- Ag1 Pd4 Sc1 (space group C2/m, No. 12): DFT (r2SCAN) interband ε_2 at 3 eV 14, interband ε_2 at 5 eV 5.6
- Mg4Zn3Sn (space group P4/mmm): DFT (r2SCAN) interband ε_2 at 3 eV 8.9, interband ε_2 at 5 eV 1.8